First-principles data

r2SCAN+rVV10 run on ScF3(100) at its fivefold site, top Sc atom (originally bonded to 5 F) carrying 2 Br (the surface has 2 F fewer), 1.62 nm² cell (remark: a state may be metastable) finished: Sc Bader charge = 2.20 e, total ligand charge from Bader analysis = -1.36 e, Δz of the Sc atom (positive outward) = 0.01 Å, shortest bond distance from the Sc atom to the surface = 1.98 Å, remaining surface coordination of the Sc atom, ligands excluded = 4